Fe₂Co₃ (I4/mmm) | DFT (r2SCAN) | electronic DOS in a window of about ±0.4 eV centered on the Fermi energy: 0.449 states/eV per atom | spin polarization around the Fermi energy: -41.27 % | maximum local spin moment: 2.908 Bohr magnetons
V₂GaC (P6₃/mmc) | hybrid DFT (HSE06) | electronic DOS in a window of about ±0.4 eV centered on the Fermi energy: 0.404 states/eV per atom